DFT results

| formula | space group | system | theory | shortest B–O bond length at the defect [Å] | average B–O bond length (2 bonds) for the defect B atom farther from its nearest O [Å] | net integrated spin magnetization [Bohr magnetons] |
|---|---|---|---|---|---|---|
| wurtzite beryllium monoxide | P6$_3$mc, No. 186 | B replacing Be adjacent to B replacing Be, q = 0, point group C1 | DFT (r2SCAN) | 1.402 | 1.506 | 0 |